According to r2SCAN, Sr2PdPtAl4 (space group Amm2) has a DOS at E_F of 0.44 per eV per atom. At the r2SCAN level, SnSi7N10 (space group Pc) shows a V_zz at the Sn nucleus of -28.4 ×10²¹ V/m² and a quadrupole asymmetry parameter for tin of 0.33. According to r2SCAN+rVV10, AgZr4Se8 (space group R-3m) has a hyperbolic bandwidth of 0.34 eV and an average interband ε₂ between 800 and 2500 nm of 0.56. At the r2SCAN level, Mg2PdPt3Si4 (space group P-4m2) shows a ρλ figure of merit along the worst transport axis of 14.2 ×10⁻¹⁶ Ω m². According to r2SCAN, Gd6RuSi2S14 (space group P3) has an energy above the convex hull of 0.0 meV per atom, a cohesive energy of the solid of 5.34 eV atom⁻¹ and a ρ_calc of 5.33 g cm⁻³. At the r2SCAN+rVV10 level, La3SeS2 (space group P-3m1) shows a ρλ figure of merit along the worst transport axis of 15.1 ×10⁻¹⁶ Ω m². At the r2SCAN level, YAgZnGa2 (space group I-4m2) shows a C_abs/V of a small sphere in water (400–700 nm) of 18 μm²/μm³ and a C_abs/V of a small sphere in water (700–1350 nm) of 6.5 μm²/μm³. At the r2SCAN+rVV10 level, BaPa2Se5 (space group I4/mcm) shows a ρλ figure of merit along the worst transport axis of 276 ×10⁻¹⁶ Ω m² and a spin polarisation of the current of 100 %. According to r2SCAN, Ta2NiRh (space group I4/mmm) has a Re(ε) at 633 nm of -8.5 and a dielectric loss factor ε″ at 633 nm wavelength of 30. At the r2SCAN+U+rVV10 level, Li4MnBr6F (space group F-43m) shows a Mn 3d orbital occupancy per atom of 5.2, a Mn 3d-band center vs. E_F (occupied states) of -3.97 eV, a Br 4p orbital occupancy per atom of 5.6, a Br 4p-band center vs. E_F (occupied states) of -1.96 eV, a F 2p orbital occupancy per atom of 5.9 and a F 2p-band center vs. E_F (occupied states) of -5.03 eV. According to r2SCAN+rVV10, Cs3TlW2S8 (space group P-3m1) has a m_e* of 1.40 m_0. According to r2SCAN, Sr2CuSi3 (space group Fmmm) has a mean Bader charge on strontium atoms of 1.37 e, a mean Bader charge on copper atoms of -0.51 e and a mean Bader charge on silicon atoms of -0.75 e. At the r2SCAN level, Ca2Au15In2 (space group R-3m) shows a calculated band gap E_g of 0.00 eV. According to r2SCAN+rVV10, CsZnPS4 (space group P21/m) has a calculated smallest direct band-gap energy E_g,dir of 2.73 eV. At the r2SCAN with spin–orbit coupling level, NaYSi2O6 (space group C2/c) shows a band gap E_g including spin-orbit coupling (r2SCAN) of 5.69 eV. According to r2SCAN, orthorhombic Ni4B3 has an elastic tensor component C11 of 421 GPa, an elastic tensor component C12 of 222 GPa, an elastic tensor component C13 of 186 GPa, an elastic tensor component C22 of 393 GPa, an elastic tensor component C23 of 223 GPa and an elastic tensor component C33 of 419 GPa. According to r2SCAN, WNi6Sb (space group Pmm2) has a W 5d orbital occupancy per atom of 5.0, a W 5d-band center vs. E_F (occupied states) of -3.38 eV, a Ni 3d orbital occupancy per atom of 8.9, a Ni 3d-band center vs. E_F (occupied states) of -2.18 eV, a Sb 5s orbital occupancy per atom of 1.5 and a Sb 5s-band center vs. E_F (occupied states) of -11.37 eV. According to r2SCAN, CoPt2Zn (space group Cmmm) has a mean Bader charge on cobalt atoms of 0.60 e, a mean Bader charge on platinum atoms of -0.64 e and a mean Bader charge on zinc atoms of 0.68 e. At the HSE06 level, DyFe2PaO8 (space group I-4m2) (remark: 4f levels left out) shows a calculated band gap E_g of 1.55 eV. At the r2SCAN+rVV10 level, BaAuCmSe3 (space group Cmcm) shows a VB1–VB2 splitting in the spin channel of the VBM of 0.03 eV. At the r2SCAN level, SrCoNi (space group Imma) shows an unsigned quadrupole coupling constant (QCC) of Ni of 10.8 MHz, a highest zero-field quadrupole resonance frequency of the Ni nuclei of 5.60 MHz, a V_zz at the Co nucleus of -6.25 ×10²¹ V/m², a quadrupole asymmetry parameter for cobalt of 0.60, an unsigned quadrupole coupling constant (QCC) of Co of 63.5 MHz and a highest zero-field quadrupole resonance frequency of the Co nuclei of 13.1 MHz. At the r2SCAN level, 193Ir Mössbauer spectroscopy of Ca2BiIrO6 (space group R-3) shows an Ir IS vs. Ir metal of -0.21 mm/s. According to r2SCAN, KLiPu2S4 (space group Cmcm) has an electron effective mass m_e* along the a direction of 1.3 m_0, a m_e*[010] of 2.9 m_0 and an electron effective mass along c of 8.0 m_0. At the r2SCAN+rVV10 shifted to the HSE06 gap level, Tl3TbEr2Se6 (space group C2/m) shows a refractive index extrapolated to infinite wavelength of 2.74, a high-frequency dielectric constant ε_∞ of 7.50, an index of refraction at 589 nm of 2.99, an optical birefringence (λ → ∞) of 0.102, a refractive-index anisotropy at 589 nm of 0.132 and a direct-transition absorption onset at α = 1 × 10⁴ cm⁻¹ of 2.91 eV.